{"formula": "Co1 Ir3 Ta2", "sg": "R-3m", "xc": "r2SCAN", "remark": "doubtful: the cells may be in different spin or electronic states, so their differences needn't come from the stated change", "lowest optical phonon frequency at Γ (imaginary shown as negative) [cm^-1]": -114.3}
{"formula": "Ba1 Rh2 Sn1", "sg": "R-3m", "case": "-1.5% axial strain in the [0001] direction", "xc": "PET-OMAD-S (machine-learned potential)", "lowest optical phonon frequency at Γ (imaginary shown as negative) [cm^-1]": 65.72}